Calculated properties

HSE06 ΔSCF on r²SCAN+rVV10 geometries predicts that a surface Al atom (bonded to 3 O, and to F of the adsorbate; 0.2 Å above the adsorbate-free surface's top heavy atom) beside intact adsorbed CH2F2 on clean α-Al₂O₃(0001) (coverage 0.73 per nm²) (remark: its lab check passed, but had no case like this) has a core-level Al 2p3/2 binding-energy shift (relative to the substrate's own line) of 0.34 eV.